{"formula": "SrMg2Sb2 (0001) (P-3m1)/LaSF (001) (P4/nmm)", "xc": "r²SCAN+rVV10 with HSE06 band edges", "valence band offset of SrMg2Sb2 with respect to LaSF [eV]": 2.50, "conduction band offset of SrMg2Sb2 with respect to LaSF [eV]": 1.44}
{"formula": "P42/mnm MgF2(100) on R-3m Bi2Te3(0001)", "xc": "r²SCAN+rVV10 with HSE06 band edges", "valence band offset of MgF2 with respect to Bi2Te3 [eV]": -6.06, "conduction band offset of MgF2 with respect to Bi2Te3 [eV]": 3.31}
{"formula": "P4/nmm LaOF(101) on R-3c Al2O3(0001)", "xc": "r²SCAN+rVV10 with HSE06 band edges", "valence band offset of LaOF with respect to Al2O3 [eV]": 0.211, "conduction band offset of LaOF with respect to Al2O3 [eV]": -1.59}
{"formula": "Ba3As2O8 (0001) (R-3m)/MoSe2 (0001) (P63/mmc)", "xc": "r²SCAN+rVV10 with HSE06 band edges", "valence band offset of Ba3As2O8 with respect to MoSe2 [eV]": -0.649, "conduction band offset of Ba3As2O8 with respect to MoSe2 [eV]": 4.22}
{"formula": "AgCoO2 (0001) (P63/mmc)/CaS (100) (Fm-3m)", "xc": "r²SCAN+rVV10 with HSE06 band edges", "valence band offset of AgCoO2 with respect to CaS [eV]": 1.96, "conduction band offset of AgCoO2 with respect to CaS [eV]": 1.36}
{"formula": "CaO2 (001) (I4/mmm)/Ba2OTe (001) (P4/nmm)", "xc": "r²SCAN+rVV10 with HSE06 band edges", "valence band offset of CaO2 with respect to Ba2OTe [eV]": -2.14, "conduction band offset of CaO2 with respect to Ba2OTe [eV]": 0.555}
{"formula": "CuGaTe2 (110) (I-42d)/SnF4 (001) (I4/mmm)", "xc": "r²SCAN+rVV10 with HSE06 band edges", "valence band offset of CuGaTe2 with respect to SnF4 [eV]": 5.21, "conduction band offset of CuGaTe2 with respect to SnF4 [eV]": 0.871}
{"formula": "Ca2Ga2O5 (010) (Ima2)/Nb2O5 (100) (C2/c)", "xc": "r²SCAN+rVV10 with HSE06 band edges", "valence band offset of Ca2Ga2O5 with respect to Nb2O5 [eV]": 0.617, "conduction band offset of Ca2Ga2O5 with respect to Nb2O5 [eV]": 0.515}
{"formula": "ZnCr2O4 (100) (Fd-3m)/Ge (100) (Fd-3m)", "xc": "r²SCAN+rVV10 with HSE06 band edges", "valence band offset of ZnCr2O4 with respect to Ge [eV]": -2.51, "conduction band offset of ZnCr2O4 with respect to Ge [eV]": 1.07}
{"formula": "Bi2O2Se (112) (I4/mmm)/Ca3V2O8 (100) (C2/m)", "xc": "r²SCAN+rVV10 with HSE06 band edges", "valence band offset of Bi2O2Se with respect to Ca3V2O8 [eV]": 1.95, "conduction band offset of Bi2O2Se with respect to Ca3V2O8 [eV]": -2.10}
{"formula": "AgCuS (100) (Cmcm)/AgCd2GaS4 (010) (Pmn21)", "xc": "r²SCAN+rVV10 with HSE06 band edges", "valence band offset of AgCuS with respect to AgCd2GaS4 [eV]": 0.904, "conduction band offset of AgCuS with respect to AgCd2GaS4 [eV]": -0.193}
{"formula": "InSe (0001) (P63/mmc)/SrSi6N8 (010) (Imm2)", "xc": "r²SCAN+rVV10 with HSE06 band edges", "valence band offset of InSe with respect to SrSi6N8 [eV]": 1.04, "conduction band offset of InSe with respect to SrSi6N8 [eV]": -2.28}
{"formula": "P63/mmc MoSe2(0001) on F-43m BN(110)", "xc": "r²SCAN+rVV10 with HSE06 band edges", "valence band offset of MoSe2 with respect to BN [eV]": 2.68, "conduction band offset of MoSe2 with respect to BN [eV]": -1.71}
{"formula": "LiZnP (110) (F-43m)/InP (110) (F-43m)", "xc": "r²SCAN+rVV10 with HSE06 band edges", "valence band offset of LiZnP with respect to InP [eV]": 0.504, "conduction band offset of LiZnP with respect to InP [eV]": 0.974}
{"formula": "KNiF3 (110) (Pm-3m)/InP (110) (F-43m), coincidence cell 2", "xc": "r²SCAN+rVV10 with HSE06 band edges", "valence band offset of KNiF3 with respect to InP [eV]": -3.88, "conduction band offset of KNiF3 with respect to InP [eV]": 0.979}
{"formula": "Pnma YScO3(100) on F-43m AlP(110)", "xc": "r²SCAN+rVV10 with HSE06 band edges", "valence band offset of YScO3 with respect to AlP [eV]": -2.14, "conduction band offset of YScO3 with respect to AlP [eV]": 1.90}
{"formula": "Pbca HfO2(001) on Pcca BiGaO3(100), fit 2", "xc": "r²SCAN+rVV10 with HSE06 band edges", "valence band offset of HfO2 with respect to BiGaO3 [eV]": -0.914, "conduction band offset of HfO2 with respect to BiGaO3 [eV]": 2.15}
{"formula": "MoTe2 (0001) (P63/mmc)/WS2 (0001) (P63/mmc)", "xc": "r²SCAN+rVV10 with HSE06 band edges", "valence band offset of MoTe2 with respect to WS2 [eV]": 0.161, "conduction band offset of MoTe2 with respect to WS2 [eV]": -0.134}
{"formula": "Cs2HgO2 (101) (I4/mmm)/SrHfO3 (010) (Pnma), coincidence cell 2", "xc": "r²SCAN+rVV10 with HSE06 band edges", "valence band offset of Cs2HgO2 with respect to SrHfO3 [eV]": -0.561, "conduction band offset of Cs2HgO2 with respect to SrHfO3 [eV]": -2.90}
{"formula": "Fm-3m RbBr(100) on I4/mmm Ba2HfS4(001)", "xc": "r²SCAN+rVV10 with HSE06 band edges", "valence band offset of RbBr with respect to Ba2HfS4 [eV]": -2.31, "conduction band offset of RbBr with respect to Ba2HfS4 [eV]": 1.42}
{"formula": "MgAl2O4 (111) (Fd-3m)/BiNbO4 (010) (Pnna)", "xc": "r²SCAN+rVV10 with HSE06 band edges", "valence band offset of MgAl2O4 with respect to BiNbO4 [eV]": -0.727, "conduction band offset of MgAl2O4 with respect to BiNbO4 [eV]": 2.40}
{"formula": "P4/nmm LaOBr(001) on Fd-3m Si(110), fit 2", "xc": "r²SCAN+rVV10 with HSE06 band edges", "valence band offset of LaOBr with respect to Si [eV]": -2.48, "conduction band offset of LaOBr with respect to Si [eV]": 1.42}
{"formula": "Pa-3 ZnSe2(110) on I-42d CuInSe2(101)", "xc": "r²SCAN+rVV10 with HSE06 band edges", "valence band offset of ZnSe2 with respect to CuInSe2 [eV]": 0.261, "conduction band offset of ZnSe2 with respect to CuInSe2 [eV]": 1.17}
{"formula": "TiS3 (001) (P21/m)/Cs2PtC2 (10-10) (P-3m1)", "xc": "r²SCAN+rVV10 with HSE06 band edges", "valence band offset of TiS3 with respect to Cs2PtC2 [eV]": -1.05, "conduction band offset of TiS3 with respect to Cs2PtC2 [eV]": -1.48}
{"formula": "ZnV2O6 (201) (C2/m)/MoTe2 (0001) (P63/mmc)", "xc": "r²SCAN+rVV10 with HSE06 band edges", "valence band offset of ZnV2O6 with respect to MoTe2 [eV]": -2.83, "conduction band offset of ZnV2O6 with respect to MoTe2 [eV]": -0.451}
{"formula": "Cu2HgSiSe4 (010) (Pmn21)/Si (111) (Fd-3m)", "xc": "r²SCAN+rVV10 with HSE06 band edges", "valence band offset of Cu2HgSiSe4 with respect to Si [eV]": -0.832, "conduction band offset of Cu2HgSiSe4 with respect to Si [eV]": -0.908}
{"formula": "GdAlO3 (001) (Pnma)/AlInAs2 (100) (P-4m2) [zincblende (110)], coincidence cell 2", "xc": "r²SCAN+rVV10 with HSE06 band edges", "remark": "4f levels left out", "valence band offset of GdAlO3 with respect to AlInAs2 [eV]": -3.26, "conduction band offset of GdAlO3 with respect to AlInAs2 [eV]": 2.18}
{"formula": "AgI (110) (F-43m)/BN (110) (F-43m)", "xc": "r²SCAN+rVV10 with HSE06 band edges", "valence band offset of AgI with respect to BN [eV]": 1.72, "conduction band offset of AgI with respect to BN [eV]": -1.80}
{"formula": "ZrO2 (100) (P42/nmc)/TiO2 (112) (I41/amd)", "xc": "r²SCAN+rVV10 with HSE06 band edges", "valence band offset of ZrO2 with respect to TiO2 [eV]": 0.441, "conduction band offset of ZrO2 with respect to TiO2 [eV]": 2.54}
{"formula": "P4/nmm LaCuOSe(100) on P63/mmc MoSe2(0001)", "xc": "r²SCAN+rVV10 with HSE06 band edges", "valence band offset of LaCuOSe with respect to MoSe2 [eV]": 0.664, "conduction band offset of LaCuOSe with respect to MoSe2 [eV]": 1.89}
{"formula": "RbH (100) (Fm-3m)/ZnTe (110) (F-43m), coincidence cell 2", "xc": "r²SCAN+rVV10 with HSE06 band edges", "valence band offset of RbH with respect to ZnTe [eV]": 0.956, "conduction band offset of RbH with respect to ZnTe [eV]": 2.82}
{"formula": "R-3 La4Ti3O12(10-14) on P21/m HfSe3(001)", "xc": "r²SCAN+rVV10 with HSE06 band edges", "valence band offset of La4Ti3O12 with respect to HfSe3 [eV]": -1.09, "conduction band offset of La4Ti3O12 with respect to HfSe3 [eV]": 2.57}